First-principles data

formula, system, method, remark, ⁶¹Ni isotropic hyperfine coupling constant a_iso [MHz]
anatase (TiO2), "Ni atom occupying a Ti lattice site, charge -2, spin 1, about D2d symmetry, nucleus: Ni with 6 O at 2.01 to 2.09 Å, part of the defect and with the most spin", PBEsol on HSE06 geometries, "transition-metal guests' couplings missed their lab check; much of the isotropic part may be the PAW potential's error; the orbital term is left out, and may be large", 55.2